Simulation summary

At the LDA level, Pb3SnSeTe3 [P4/mmm] (under biaxial strain of +3% in the (001) plane) shows a volume per atom of 32.8 Å³ per atom.
At the PBEsol level, K2InBiI6 [R3] shows an electron effective mass m* of 0.28 m0.
At the optB86b-vdW level, CdZrIrNi [F-43m] shows a density of states N(E) averaged over approximately EF ± 0.2 eV of 0.642 states/eV per atom and an average band velocity magnitude at EF of 4.355 10⁵ m/s.
According to LDA, Ba2ZrTiN4 [P4mm] has a lowest q = 0 optical phonon frequency ν_opt (minus sign if imaginary) of 79.45 cm^-1.
According to GFN1-xTB (tight binding), ordered ZrS0.5Se1.5 [P-3m1] (remark: doubtful: it relaxed to a cell whose proportions differ from the given one's by over 8%) has a lowest q = 0 optical phonon frequency ν_opt (minus sign if imaginary) of 42.56 cm^-1.
At the SCAN level, Au3In [Pm-3m] shows a calculated bandgap of 0.00 eV.
At the HSE06 level, CsNa2Bi [R-3m] shows a calculated direct band gap of 0.332 eV.
According to r2SCAN, Sc2S3 [C2/m] (remark: without LO-TO splitting) has a highest optical phonon frequency at Γ of 357 cm^-1.
At the r2SCAN level, YZnNiSn2 [I-4m2] shows a density of states N(E) averaged over approximately EF ± 0.2 eV of 0.232 states/eV per atom.
According to r2SCAN, Ca2AlSbO6 [C2/m] has an electron effective mass m* of 0.48 m0.
At the PBEsol level, RbCdClBr2 [P21/m] (+1.5% biaxial strain in the (001) plane) shows a calculated direct band gap of 3.052 eV.
At the LDA level, TiNbC2 [P-6m2] shows a density of states N(E) averaged over approximately EF ± 0.2 eV of 0.289 states/eV per atom and an average band velocity magnitude at EF of 5.846 10⁵ m/s.
At the r2SCAN level, CuInSiO4 [Imma] shows a calculated bandgap of 0.52 eV.
According to HSE06, delafossite PdCoO2 (uniaxial [1-100] strain of +0.75%) has a density of states N(E) averaged over approximately EF ± 0.2 eV of 0.077 states/eV per atom, an E_strain of 0.555 meV atom⁻¹ and a uniaxial stress (tension positive) of 2.366 GPa.
At the r2SCAN level, B4P3Sb [P3m1] (uniaxial [1-100] strain of -0.5%) shows a lowest q = 0 optical phonon frequency ν_opt (minus sign if imaginary) of 110.6 cm^-1.
At the r2SCAN level, Ga2S2Te [I4_1md] (uniaxial [100] strain of +1.5%) shows an E_strain of 1.104 meV atom⁻¹ and a uniaxial stress (tension positive) of 0.904 GPa.
According to PBEsol, CsRbAg2BrCl3 [Cm] has an εs of 7.2.
At the LDA level, WMoCrC3 [P-6] shows a density of states N(E) averaged over approximately EF ± 0.2 eV of 0.240 states/eV per atom.
According to SCAN, cubic perovskite BaMoO3 [Pm-3m] has a volume per atom of 13.1 Å³ per atom.
According to GW (G0W0@r²SCAN), AgHg2GaSe2S2 [Cm] has a calculated bandgap of 0.58 eV.
According to BEEF-vdW, BaCu3O4 [Cmmm] has a density of states N(E) averaged over approximately EF ± 0.2 eV of 0.278 states/eV per atom, a spin polarization near EF of 12.90 % and a max. atomic spin moment ms of 0.332 Bohr magnetons.
At the BEEF-vdW level, RhIr7 [Fm-3m] shows a density of states N(E) averaged over approximately EF ± 0.2 eV of 1.062 states/eV per atom, a G_VRH of 204.9 GPa, a Young's modulus (Voigt–Reuss–Hill average) of 505.8 GPa, an elastic tensor component C11 of 535.6 GPa, an elastic tensor component C12 of 207.7 GPa and an elastic tensor component C44 of 237.9 GPa.
At the r2SCAN level, Sr2Zn3O5 [Immm] shows a calculated direct band gap of 1.622 eV.
At the HSE06 level, KRbZrClI3Br2 [P1] shows a calculated bandgap of 3.11 eV.
At the evGW@r²SCAN level, K2PdClBr3 [Amm2] shows a calculated direct band gap of 4.567 eV.
According to r2SCAN, ordered GeS0.75Te0.25 [R3m] has a volume per atom of 25.3 Å³ per atom.
According to r2SCAN, HfTiO [P3m1] (remark: without LO-TO splitting) has a highest optical phonon frequency at Γ of 449 cm^-1.
According to HISS, AgSbF6 [R-3] (at 12 GPa) has a lowest q = 0 optical phonon frequency ν_opt (minus sign if imaginary) of 78.28 cm^-1.
According to HSE06, RuIr2 [Cmcm] (same cell size and shape as RuCu2) has a calculated bandgap of 0.00 eV.
According to r2SCAN, Cu2CdSnSe3Te [Cm] (under biaxial strain of -1.5% in the (010) plane) (remark: without LO-TO splitting) has a highest optical phonon frequency at Γ of 225 cm^-1.
At the HSE06 level, InTaSe4 [P2/c] shows a volume per atom of 24.9 Å³ per atom.
According to PBEsol, PbSn2Se3 [Immm] has a lowest q = 0 optical phonon frequency ν_opt (minus sign if imaginary) of 23.25 cm^-1.